Simulation summary

The 99Ru Mössbauer effect in tetragonal B2GaRu5W2 in P4/mbm was studied in r2SCAN, where its mean isomer shift δ with respect to metallic ruthenium equals -0.22 mm/s.